Simulation summary

a hole in corundum In2O3 at strains of −2% and +1.3% | HSE with exact exchange tuned to Koopmans' condition for each design | self-trapping energy: 0.328 eV | hopping barrier: 0.161 eV | optical depth: 1.50 eV | energy left once the hole has gone: 0.000 eV